Simulation summary

According to HSE06-D3//r2SCAN+rVV10, H2 on an a-SiO2 surface with an OH density of 4.1 nm⁻² (coverage 0.69 × 10¹⁴ cm⁻², molecular state) (remark: the same calculation in r2SCAN+rVV10 missed its lab check; one small patch, and a learned potential made the glass; the surface is metastable, as it has a lower form) has an adsorption energy (negative if bound) of -0.14 eV.

At the r2SCAN+rVV10 level, Mo(NMe2)4 adsorbed on bare Cu2O(111) (coverage 0.81 × 10¹⁴ cm⁻², molecular state) (remark: partly dissociated, with a bond stretched by over 18%) shows a shortest Mo(adsorbate)-O(surface) bond length of 2.12 Å, a shortest N(adsorbate)-Cu(surface) bond length of 1.91 Å, a largest change in Mo-N bond length on adsorption of 0.360 Å and a largest change in C-N bond length on adsorption of 0.027 Å.

At the r2SCAN level, a freestanding 1.27-nm-thick (10-10)-oriented thin film of tantalum mononitride (space group P-6m2, #187) (10 atomic layers thick, different top and bottom surfaces, topmost layer Ta, current flow along [0001] at 300 K, from projections on atom-centered spheres) (remark: a slightly lower magnetic state may exist) shows a fraction of the ballistic conductance carried by layer 7 from the top (Ta) of 11.7 %, a fraction of the ballistic conductance carried by layer 8 from the top (N) of 1.2 %, a fraction of the ballistic conductance carried by layer 9 from the top (Ta) of 12.0 % and a fraction of the ballistic conductance carried by layer 10 from the top (N) of 5.5 %.

At the B2GP-PLYP-D3(BJ)//ωB97X-D3(BJ) level, the gas-phase dissociative ionization e⁻ + InH3(SMe2) → InH3⁺ (as loosely held pieces) + Me2S + 2 e⁻ (remark: not checked against measurements) shows a thermochemical reaction threshold ΔE(0 K) of 10.18 eV.

At the r2SCAN level, H bound to a monovacancy in wolfram (space group Im-3m, #229) (equilibrated vacancies, P_H2 = 1 bar, provided no compound phase forms) (remark: not checked against measurements; it has a very soft mode at the vacancy, so its vibrations are rough) shows a log₁₀ solubility of H (H/host atomic ratio) at 100 °C of -45.1, a log₁₀ solubility of H (H/host atomic ratio) at 400 °C of -25.9 and a log₁₀ solubility of H (H/host atomic ratio) at 800 °C of -16.9.

According to r2SCAN, a vacancy on the Al sublattice (V_Al) in platinum dialuminide (space group Fm-3m, #225) (remark: not checked against measurements) has a ΔVm of 1.2 Å3, a Vineyard attempt frequency of 19 THz and a magnitude of the unstable-mode frequency at the saddle point of 2.4 THz.

At the HISS level, a substitutional Co impurity at the Hf site (Co_Hf) in hafnium zirconate (space group Pc, #7) (total spin moment of 2 μB in the +1 charge state and 3 μB in the 0 charge state, with a metastable structure in the 0 charge state) (remark: the same atoms are lower as another defect; a lower electronic state was found; such values missed their lab check) shows a vertical PL energy, conduction band electron captured by the defect at q = +1 of 3.83 eV and a vertical excitation energy from the defect level to the CBM, initial charge state 0 of 6.39 eV.

At the r2SCAN level, interstitially incorporated Zn in amorphous TiO2 (charge +2, Fermi level at the gap centre, ⟨lowest-energy site⟩ averaged over the simulation cells) (remark: not checked against measurements; a learned potential made the glass) shows a formation energy in the Zn-rich limit (bulk Zn reference) of -2.76 eV and an E_sol (ref. free Zn atom) of -4.24 eV.

According to HSE06 ΔSCF on r2SCAN+rVV10 geometries, a Ti atom (bonded to 4 O, and to 2 Si of the surface) of intact adsorbed Ti(OMe)4 on p(2×2) asymmetric-dimer reconstruction of clean Si(100) (adsorbed at an areal density of 0.85/nm²) (remark: not checked against measurements; less sure, as electrons probably drifted into a level that the hole pulls down; less sure for a transition metal in a compound) has a core-level Ti 2p3/2 binding-energy shift (relative to Ti bonded to 4 O in gaseous Ti(OMe)4) of -0.95 eV.

At the LAK + Boltzmann transport with a constant mean free path level, Mg3Pd (space group P63/mmc) (r2SCAN structure) (remark: the same calculation in r2SCAN missed its lab check) shows an apparent Hall density at T = 295 K based on the magnitude of the average RH of 45.6 ×10²² cm⁻³ and a Hall mobility per nm of mean free path at 295 K of 0.143 cm² V⁻¹ s⁻¹.

At the PBE0-D3(BJ) on r2SCAN+rVV10 geometries level, the reaction Si-CH3 + H2 → Si-H + CH4 of one molecule with one Si-CH3 bond in methyl-terminated OSG (SiCOH) with Me/Si ≈ 0.67 (Si27C18O45H54 cell) (mean from a sample of 3 typical bonds) (remark: barely checked against measurements; the glass is a bond-switching model; probably about 0.2 eV too low, to judge by coupled cluster on molecules) shows a barrier height ΔE‡ relative to the infinitely separated molecule and glass of 2.99 eV and an E_act with respect to the molecule's most favorable state next to the bond of 3.10 eV.

According to r2SCAN+rVV10, a single Co adatom on one layer of pseudomorphic Ni on Ru(0001) (remark: not checked against measurements; it's partly embedded in the top layer; the added element's arrangement is assumed) has an adatom migration barrier for hopping in the most favorable direction of 0.207 eV and a surface exchange barrier of 0.415 eV.